RPBE on r²SCAN geometries gives a vanadium atom occupying a Ni lattice site in NiAl (Pm-3m) (chemical potentials bounded by the elemental phases or spontaneous vacancy formation, competing compounds not considered) (remark: not checked against measurements) a V impurity formation energy in the Ni-rich limit, referenced to bulk V of 1.58 eV and a V impurity formation energy in the Al-rich limit, referenced to bulk V of 0.54 eV. rev-vdW-DF2 on r²SCAN+rVV10 geometries predicts that one triplet O2 molecule in Ta₃N₅ with an amorphous structure (most stable site in a single supercell, center 2.32 Å from the nearest unperturbed host atom, shortest guest–host distance d(O–Ta) = 2.23 Å) (remark: not checked against measurements; a learned potential made the glass; bonds of the glass change; the search can miss sites where the gas takes an electron or reacts; for the intact gas, which may also react with the glass; the gas is partly an ion, which semilocal DFT favours; some of the gas's spin passes to the glass) has an insertion energy (from the gas phase, negative when bound) of -0.17 eV. r²SCAN+rVV10 on r²SCAN geometries predicts that interstitial Ir in Si-rich a-SiN:H (13 at.% H) (charge state 0, averaged over the lowest-energy site in each cell) (remark: not checked against measurements; the glass is a bond-switching model; an electronic state is unsure) has a dissolution energy relative to bulk Ir of 0.29 eV and a dissolution energy with respect to a free Ir atom of -7.29 eV. optB86b-vdW on r²SCAN geometries predicts that a Fe atom occupying an Al lattice site in OsAl (Pm-3m) (remark: not checked against measurements) has a dissolution energy of Fe with elemental bulk Fe and Al as reference states of 0.97 eV. optB86b-vdW on r²SCAN geometries predicts that Rh on Ti's site in TiSi2 (Cmcm) (remark: not checked against measurements) has a dissolution energy of Rh with elemental bulk Rh and Ti as reference states of 1.86 eV. PBEsol on r²SCAN geometries gives Ca in an interstitial position in WN (Pm-3m) (remark: not checked against measurements) a dissolution energy of Ca, referenced to bulk Ca of 0.36 eV. DD-PBE0 on r²SCAN geometries predicts that an extra W atom in organosilicate glass (SiCOH) with two methyl groups to three Si (charge 0, mean over cells' lowest sites) (remark: not checked against measurements; the glass is a bond-switching model; this method may prefer other sites) has a dissolution energy with respect to a free W atom of -1.80 eV. PBEsol on rescaled r²SCAN geometries gives S in an interstitial position in TiAlN₂ (I4₁/amd) (preferred site, S chemical potential from S₂(g)) (remark: not checked against measurements; the small cell strains the interstitial, raising its energy) a dissolution energy neglecting zero-point vibrations of 5.15 eV and a solution energy with zero-point vibrational energy (ZPVE) evaluated at the r2SCAN level of 5.21 eV. PBEsol on rescaled r²SCAN geometries gives nitrogen trapped by the carbon vacancy in TiC (Fm-3m) (N neighboring 6 Ti, incl. C vacancy formation, μ_N from N₂(g), μ_C from pure C) (remark: not checked against measurements) a dissolution energy neglecting zero-point vibrations of -2.35 eV and a solution energy with zero-point vibrational energy (ZPVE) evaluated at the r2SCAN level of -2.33 eV. r²SCAN predicts that a Ge atom occupying a C lattice site in WC (P-6m2) (remark: not checked against measurements) has a heat of solution of germanium (references: bulk Ge, diamond-phase carbon) of 4.84 eV. optB86b-vdW on r²SCAN geometries predicts that substitutional Li in Ta (Im-3m) (remark: not checked against measurements) has a dissolution energy of Li, referenced to bulk Li of 1.66 eV. PBEsol on rescaled r²SCAN geometries gives interstitial F in TiB2 (P6/mmm) (most stable site, F next to 1 B and 3 Ti, F taken from HF with release of H2) (remark: not checked against measurements) a dissolution energy neglecting zero-point vibrations of 6.63 eV and a solution energy with zero-point vibrational energy (ZPVE) evaluated at the r2SCAN level of 6.61 eV.